DFT-HSE06 gives a Tc(Mg) center in magnesia (Fm-3m) (charge 0, spin 1/2, about D4h symmetry, nucleus: Mg with 6 O at 2.09 to 2.12 Å, 2.99 Å from the atom with the most spin, mean of 4 alike) (remark: the isotropic part lacks core polarization) an isotropic HFCC of magnesium-25 of -0.20 MHz and a b(²⁵Mg) = (A∥ − a)/2 of -0.15 MHz.